{"compound": "B2S4Sr", "space_group": "Cccm", "method": "r2SCAN meta-GGA", "mean Bader charge (Sr) [e]": 1.58, "mean Bader charge (B) [e]": 1.64, "mean Bader charge (S) [e]": -1.21}
{"compound": "SrPt4Ga6", "space_group": "P-6m2", "method": "r2SCAN meta-GGA", "permittivity at 633 nm (ε1)": -12, "permittivity at 633 nm (ε2)": 16}
{"compound": "Br3PaS", "space_group": "C2/m", "method": "HSE06 hybrid DFT", "calculated least direct gap [eV]": 2.68, "calculated band gap with spin-orbit coupling [eV]": 2.40, "calculated least direct gap with spin-orbit coupling [eV]": 2.45}
{"compound": "Be5Co6Ge", "space_group": "Cmmm", "method": "r2SCAN meta-GGA", "formation energy [eV/atom]": -0.2}